Calculations on bis(ethylcyclopentadienyl)ruthenium adsorbed on a full inhibitor layer of (dimethylamino)trimethylsilane (bound by SiMe3(NMe2) + H* → SiC3H9* + C2H7N; 3.3 per nm²) on Si0.5Ge0.5(100) with OH on each dimer's Si and H on its Ge, on alternate sides of the row (1.22 nm² cell) with transition-state theory on ωB97M-V//r2SCAN+rVV10 (remark: not checked against measurements; one random arrangement of the alloy; with estimated vibrations) yield a lg(k_des/s⁻¹), molecular desorption, T = 150 °C of 11.8. Calculations on H2 adsorbed on Cu2O(100) with 5.6 bridging OH per nm² (a model of copper's native oxide), carrying the product of Ru(C6H6)(chd) → C12H13Ru* + H* (by C-H scission, and then H2O leaves to the gas, taking the surface's OH with it) (1.43 nm² cell) with transition-state theory on HSE06-D3(BJ)//r2SCAN+rVV10 (remark: not checked against measurements; the precursor's own reaction is doubtful) yield a lg(k_des/s⁻¹), molecular desorption, T = 150 °C of 12.8, a lg(k_des/s⁻¹), molecular desorption, T = 250 °C of 12.9, a lg(k_des/s⁻¹), molecular desorption, T = 350 °C of 12.9 and a lg(k_des/s⁻¹), molecular desorption, T = 450 °C of 12.9. With transition-state theory on ωB97M-V//r2SCAN+rVV10, we obtain for H2O adsorbed on a full inhibitor layer of ethanol (bound by EtOH + OH* → C2H5O* + H2O; 3.4 per nm²) on amorphous MoO3 with 4.1 OH/nm² (model of the native oxide on Mo) (1.46 nm² cell) (remark: r2SCAN+rVV10 missed its lab check on layers' densities and losses; one patch of a glass that a learned potential made) a lg(k_des/s⁻¹), molecular desorption, T = 150 °C of 12.9. With transition-state theory on optB88-vdW//r2SCAN+rVV10, we obtain for TiBr4 adsorbed on a full inhibitor layer of butanethiol (bound by BuSH → C4H9S* + ½ H2; 6.1 per nm²) on bare Cu(111) surface (1.48 nm² cell) (remark: not checked against measurements; with estimated vibrations) a lg(k_des/s⁻¹), molecular desorption, T = 250 °C of 11.6 and a lg(k_des/s⁻¹), molecular desorption, T = 400 °C of 12.8. Calculations on bis(ethylcyclopentadienyl)ruthenium adsorbed on a full inhibitor layer of butanethiol (bound by BuSH → C4H9S* + ½ H2; 5.7 per nm²) on 0.25 ML O(hcp)/Ru(0001) in the (2×2) phase (1.76 nm² cell) with transition-state theory on optB88-vdW//r2SCAN+rVV10 (remark: not checked against measurements; with estimated vibrations) yield a lg(k_des/s⁻¹), molecular desorption, T = 150 °C of 11.7 and a lg(k_des/s⁻¹), molecular desorption, T = 250 °C of 13.0. Calculations on tricarbonyl(trimethylenemethane)ruthenium adsorbed on a full inhibitor layer of 3-hexyne (bound by hexyne → C6H9* + ½ H2; 3.0 per nm²) on bare Pt(111) surface (1.67 nm² cell) with transition-state theory on rev-vdW-DF2//r2SCAN+rVV10 (remark: not checked against measurements; with estimated vibrations) yield a lg(k_des/s⁻¹), molecular desorption, T = 150 °C of 12.4. With transition-state theory on optB88-vdW//r2SCAN+rVV10, we obtain for MoO2Cl2 adsorbed on a full inhibitor layer of (dimethylamino)dimethyl(3,3,3-trifluoropropyl)silane (bound by SiMe2(C2H4CF3)(NMe2) + H* → SiC5H10F3* + C2H7N; 1.8 per nm²) on amorphous Al2O3 surface with an OH density of 7.2 nm⁻² (1.11 nm² cell) (remark: not checked against measurements; one patch of a glass that a learned potential made; the slab has a lower form; with estimated vibrations) a lg(k_des/s⁻¹), molecular desorption, T = 250 °C of 12.4. Calculations on H2 adsorbed on a full inhibitor layer of acetic acid (bound by AcOH → C2H3O2* + ½ H2; 5.6 per nm²) on TiN (100), bare (1.78 nm² cell) with transition-state theory on optB88-vdW//r2SCAN+rVV10 (remark: r2SCAN+rVV10 missed its lab check on layers' densities and losses) yield a lg(k_des/s⁻¹), molecular desorption, T = 450 °C of 13.2.